Q: What does r2SCAN give for CoAl6 (space group R-3m, #166) (no spin) (remark: doubtful: it includes the strain energy of another functional's geometry)?
A: The energy relative to the ferromagnetically initialized state is 90.51 meV per Co atom.

Task: estimate the MACE-MPA-0 (machine-learned potential) result for LiCoN (space group Pmn21, #31) (+3% biaxial strain in the (010) plane).
Answer: E_strain 5.785 meV/atom and ⟨σ_∥⟩ (tension positive) 3.090 GPa

Q: What does r2SCAN give for MoCoNiSi6 (space group Imm2, #44)?
A: The computed energy gap is 0.00 eV.

Task: estimate the PBEsol result for TiNb2AlC2 (space group P63/mmc).
Answer: mean atomic volume 12.8 A^3/atom

Task: estimate the LDA result for ordered PbGeS0.5Se1.5 (space group I4/mmm, #139) (at 4 GPa).
Answer: mean atomic volume 22.6 A^3/atom

Task: estimate the vdW-DF3-opt1 result for Pd2Au3CuIn3 (space group P-62m, #189) (at 5 GPa).
Answer: mean atomic volume 16.6 A^3/atom

Q: What does PET-OMat-S (machine-learned potential) give for Nb3CrAl2C2 (space group P3m1, #156)?
A: The mean atomic volume is 14.0 A^3/atom.

Task: estimate the HSE06 result for Ca2ZrSnO6 (space group Pmm2, #25) (on the lattice of Pb2ZrSnO6).
Answer: computed smallest valence-to-conduction band gap at the same k-point 4.602 eV

Task: estimate the PBEsol result for IrPd3 (space group Pm-3m, #221) (on the lattice of IrRh3).
Answer: longitudinal wave velocity of the polycrystalline aggregate 5.537 km s⁻¹, v_t (polycrystal) 2.746 km s⁻¹ and Debye temperature from elastic wave velocities 383.3 K

Q: What does PBEsol give for SbInO3 (space group Pnma, #62) (+1.2% shear strain between [010] and [001])?
A: The E_strain is 0.455 meV/atom and the tangential stress is 0.898 GPa.

Q: What does LDA give for Ni3Ag2Cu2 (space group C2/m, #12)?
A: The near-Fermi-level density of states (DOS, window half-width ≈ 0.2 eV) is 1.008 states/eV per atom and the largest atomic spin magnetic moment is 0.000 μ_B.

Q: What does HSE06 give for Zr6CuTe2 (space group P-62m, #189)?
A: The near-Fermi-level density of states (DOS, window half-width ≈ 0.2 eV) is 0.376 states/eV per atom.

Q: What does PET-MAD-S 1.6 (machine-learned potential) give for Al6GaP4As3 (space group R3m, #160) (-1.6% biaxial strain in the (0001) plane)?
A: The mean atomic volume is 21.0 A^3/atom.

Task: estimate the HSE06+D3 result for Hf3Br2Cl4 (space group P3m1, #156) (-1.5% biaxial strain in the (0001) plane).
Answer: computed energy gap 1.03 eV

Q: What does PBEsol give for ordered W0.8Mo0.2N (space group P-6m2, #187) (-1.5% biaxial strain in the (11-20) plane, other dimensions held)?
A: The near-Fermi-level density of states (DOS, window half-width ≈ 0.2 eV) is 0.499 states/eV per atom, the E_strain is 14.68 meV/atom and the ⟨σ_∥⟩ (tension positive) is -15.80 GPa.

Task: estimate the r2SCAN result for BeCu2SnSe4 (space group Fmm2).
Answer: mean atomic volume 21.5 A^3/atom